crystal & case & method & energy relative to the unstrained cell [meV/atom] & mean in-plane stress, positive in tension [GPa] \\
\hline
anticotunnite Li2O & under biaxial strain of -2.4% in the (001) plane & rigid-ion Morse (force field) & 4.345 & -3.947 \\